First-principles data

Within B1WC, zinc-blende mercuric telluride is found to have a calculated largest energy gap near the Fermi level of 0.409 eV and a calculated occupied-unoccupied gap of 0.409 eV. In the lab, HgTe (F-43m) shows a band gap of 0.0 eV (zincblende, 298 K, zero-gap, direct). An aluminum substitutional on zinc (Al(Zn)) (site 4 of 7) in Zn7S4Se3 (Cm) (substitution level 1/14) was studied in r2SCAN+SOC, where its calculated largest energy gap near the Fermi level equals 2.154 eV and its calculated occupied-unoccupied gap equals 0.000 eV.